At the r2SCAN+rVV10 level, the (110) surface plane of tetragonal RhPdZnGa in P4mm (film 8.6 angstroms in thickness) shows a work function Φ of 4.93 eV.
According to r²SCAN, the (110) surface plane of tetragonal MoRh4 in I4/m (film 12.8 angstroms in thickness) has a work function Φ of 4.51 eV.
At the r²SCAN level, the (11-20) surface plane of rhombohedral Sc4Ru2ZnGa in R-3m (film 6.9 angstroms in thickness) shows a work function Φ of 3.89 eV.
According to HSE, the (11-20) surface plane of rhombohedral Ti2PdN in R-3m (film 4.4 angstroms in thickness) has a work function Φ of 3.58 eV.
According to r²SCAN, the (101) surface plane of tetragonal yttrium tetraboride (YB4) in P4/mbm (film 6.9 angstroms in thickness) has a work function Φ of 4.12 eV. In experiments on YB4 (phase not stated), the work function is 3.45 eV (1890 K, effective work function, approximate, thermionic emission).
At the HSE level, the (10-10) surface plane of hexagonal SrIn5 in P6/mmm (film 9.0 angstroms in thickness) shows a work function Φ of 3.80 eV.
At the vdW-DF-C09 level, the (10-11) surface plane of rhombohedral AuAg4 in R-3m (film 9.9 angstroms in thickness) shows a work function Φ of 4.38 eV.
According to AM05, the (010) surface of ZrAuAl2 in Cmcm (15.3 Å film) has a work function Φ of 3.35 eV.
At the r2SCAN+SOC level, the (11-20) surface plane of rhombohedral Y5N in R-3m (film 5.2 angstroms in thickness) shows a work function Φ of 2.96 eV.
According to BEEF-vdW, a (10-10) film of MgNi2In (thickness ≈ 11 Å, indices referred to the ordered cell, Tl substituted for the outermost In) has a work function Φ of 4.61 eV.
According to SCAN+rVV10, the (11-20) surface plane of hexagonal LaPtPdIn in P-6m2 (film 11.5 angstroms in thickness) has a work function Φ of 3.65 eV.
According to HSE, the (100) surface plane of triclinic Au13Cu2 in P-1 (film 9.9 angstroms in thickness) has a work function Φ of 4.94 eV.
At the HISS level, the (0001) surface plane of rhombohedral Ni6Ga8Al in R-3 (film 9.7 angstroms in thickness) shows a work function Φ of 4.42 eV.
At the HSE level, the (100) surface plane of tetragonal SrMoNiP2 in I-4m2 (film 5.8 angstroms in thickness) shows a work function Φ of 3.96 eV.
At the GGA-PBEsol level, the (110) surface plane of tetragonal Zr2MnRh in P4/mmm (film 4.5 angstroms in thickness) (remark: doubtful: a missing or small moment may come from starting with too little spin, or none) shows a work function Φ of 3.63 eV.
At the r2SCAN+rVV10 level, the (110) surface of V4W3Mn in P4/mmm (4.2 Å film) shows a work function Φ of 4.80 eV.